Computed values

Q: What does hybrid DFT (HSE06) give for Cd4BeTe5 (space group Imm2)?
A: The calculated band-gap energy is 1.83 eV.

Q: What does DFT (r2SCAN) give for the (100) surface of SrSnBr4 (space group C2/m)?
A: The VBM depth below vacuum is 6.62 eV.

Task: estimate the HSEsol result for GaAlSb2 (space group I-42d).
Answer: calculated E_g (direct) 1.60 eV, calculated energy gap including spin-orbit interaction 1.18 eV, ρ 4.97 g/cm^3 and formation energy with respect to competing phases 3 meV per atom

Task: estimate the DFT (r2SCAN) result for LiSc2Mg8 (space group I4/mmm).
Answer: calculated band-gap energy 0.00 eV